Computed values

crystal & symmetry & case & theory & remark & result & experiment \\
\hline
ilmenite-type nickel titanium oxide & - & - & LDA+U & not the ground state & largest single-site spin moment (m$_{max}$) 1.657 Bohr magnetons & ordered moment 2.3 μB (for Ni, neutron diffraction) \\
CsNdHgSe3 & Cmcm & - & HSE03 & - & largest single-site spin moment (m$_{max}$) 3.006 Bohr magnetons & - \\
FeCrSi (110) & F$\bar{4}$3m & 5.6 Å thick film & LDA & - & largest single-site spin moment (m$_{max}$) 1.686 Bohr magnetons & - \\
Na2RuF6 & P-31m & - & HSE06 & - & largest single-site spin moment (m$_{max}$) 1.664 Bohr magnetons & - \\
NdZnAsO & P4/nmm & (101) surface, 3.6 Å film & HSE06 & - & largest single-site spin moment (m$_{max}$) 2.838 Bohr magnetons & - \\
CoScGe & - & slab cut parallel to the (10$\bar{1}$0) plane, thickness: approx. 11 Å, indexing: ordered cell, substitution: Hf for outermost Sc & HSE06 & doubtful & largest single-site spin moment (m$_{max}$) 1.925 Bohr magnetons & - \\
TbKS$_{2}$ & R$\bar{3}$m & - & PBEsol+SOC & - & largest single-site spin moment (m$_{max}$) 5.712 Bohr magnetons; maximum absolute local orbital moment 1.281 Bohr magnetons & - \\
Al$_{2}$SiO$_{5}$ & Pnnm & Sb substituting for Si (Sb$_{\mathrm{Si}}$), on 1 of 4 sublattice sites & HSE06 & doubtful: differences from other cells or methods may come from unequal k-meshes, smearings or other settings & largest single-site spin moment (m$_{max}$) 0.164 Bohr magnetons & - \\
Al$_{4}$NiCo$_{2}$Ru & C2 & Ir substituting for Ru (Ir$_{\mathrm{Ru}}$), on 1 of 4 sublattice sites & r2SCAN & - & largest single-site spin moment (m$_{max}$) 0.873 Bohr magnetons & - \\
B-tantalum(V) oxide & C2/c & Ir substituting for Ta (Ir$_{\mathrm{Ta}}$), on 1 of 8 sublattice sites & PBEsol & doubtful: the result may have an error that comes from the set-up or the analysis & largest single-site spin moment (m$_{max}$) 0.764 Bohr magnetons & - \\
CrIn$_{2}$TeO$_{8}$ (010) & Cmmm & 6.9 Å thick film & HSE06 & - & largest single-site spin moment (m$_{max}$) 1.850 Bohr magnetons & - \\
Bi$_{8}$Mg$_{4}$Eu$_{3}$Sr & Amm2 & - & r2SCAN & - & largest single-site spin moment (m$_{max}$) 6.940 Bohr magnetons; formation energy referenced to the I4/mmm phases of EuMgBi$_{2}$ and SrMgBi$_{2}$ 0.427 meV/atom & - \\